| formula | symmetry | case | method | remark | electron affinity (EA) [eV] |
|---|---|---|---|---|---|
| (010) monoclinic ordered Si0.5Ge0.5 surface | Cm, #8 | 7.9 Å film, hydrogen-capped | WC | - | 3.3 |
| (10-10) trigonal CdPb5S6 surface | P-3m1, #164 | 10.7 Å film | r²SCAN | - | 3.9 |
| (100) tetragonal CaSrSb surface | I4/mmm, #139 | 9.7 Å film | HSE06 | - | 2.3 |
| BaCuBi | I41md | (110) surface, 6.6 Å film | HISS | - | 2.8 |
| In3Ga2AsSb4 | Cm | (010) surface, 4.4 Å film | HSE06 | - | 3.6 |
| (001) orthorhombic MgB2C2 surface | Pnnm, #58 | 8.3 Å film | PBEsol+D3(BJ) | - | 3.7 |
| ordered Zr0.75Ti0.25S2 | - | v_S^0 defect (next to 1 Ti and 2 Zr) in a sheet, 36-atom cell | r²SCAN+D3(BJ)-ATM | - | 5.3 |
| (010) orthorhombic HgCaSrAs2 surface | Cmc2_1, #36 | 17.0 Å film | PBEsol+D3 | - | 2.0 |
| HgSe (mercury selenide) | - | nanosheet | HSE06 | - | 3.8 |
| Cd4HgS4Se | Imm2 | (010) surface, 4.2 Å film | r²SCAN | - | 3.8 |
| (010) monoclinic ZrKSe2F surface | P2_1/m, #11 | 5.7 Å film | r²SCAN+SOC | - | 3.9 |
| (11-20) rhombohedral Zn3BeS2Se2 surface | R3m, #160 | 5.7 Å film | SG4 | - | 3.6 |
| (001) monoclinic K2SbBr5 surface | C2, #5 | 15.7 Å film | LDA | - | 4.4 |
| (010) monoclinic AlGa2P2Sb surface | Cm, #8 | 8.0 Å film | TASK | - | 3.7 |
| (100) tetragonal ordered Sc0.2In0.8N surface | I4/m, #87 | 3.6 Å film | HSE06 | doubtful | 4.4 |
| (100) tetragonal PtK2H4 surface | P4_2/mnm, #136 | 8.3 Å film | GGA-PBEsol | - | 1.8 |
| monoclinic Pd3PtSe8 | C2/m, #12 | nanosheet, 1 layer | r²SCAN | - | 4.9 |
| Li2O | P42/mnm | (110) surface, 9.1 Å film | GGA-PBEsol | - | 1.1 |
| (010) monoclinic Ga2SeTe2 surface | Cc, #9 | 10.5 Å film | HISS | - | 4.2 |
| (11-20) trigonal LuLi2KSb2 surface | P-3m1, #164 | 11.5 Å film | LDA | - | 3.1 |
| (010) rhombohedral ordered Cd0.8Hg0.2Se0.4Te0.6 surface | R3m, #160 | 4.5 Å film | SG4 | - | 3.5 |
| In3Al2P4As | Imm2 | (010) surface, 6.1 Å film | HISS | - | 4.7 |
| (10-10) trigonal SrBa2S3 surface | P-3m1, #164 | 11.4 Å film | GGA-PBEsol | - | 2.4 |
| (001) orthorhombic In2Sr3P4 surface | Pnnm, #58 | 6.4 Å film | HSE06 | - | 3.6 |
| (010) orthorhombic PdK2S2 surface | Cmc2_1, #36 | 17.2 Å film | GGA-PBEsol | - | 2.9 |
| monoclinic Ge2PtS2Te2 | C2/m, #12 | nanosheet, 2 layers | HSE06+D3 | - | 4.9 |
| rhombohedral CBiO3 | R-3m, #166 | nanosheet, 2 layers | LDA | - | 3.7 |
| Mo2WSe3Te3 | - | Te_Se^0 defect (next to 3 Mo) in a sheet, 27-atom cell | HSE06 | doubtful | 3.4 |
| (11-20) rhombohedral ordered In0.25Al0.75P0.5As0.5 surface | R3m, #160 | 6.0 Å film | rev-vdW-DF2 | - | 4.9 |
| (110) monoclinic MoYN3 surface | P2_1/m, #11 | 6.0 Å film | HSE06 | - | 3.5 |
| WTe2 | P-6m2 | sheet, 3 layers | rev-vdW-DF2 | - | 3.8 |
| (001) orthorhombic TaCa2Na3O6 surface | Fddd, #70 | 14.6 Å film | HSEsol | - | 0.7 |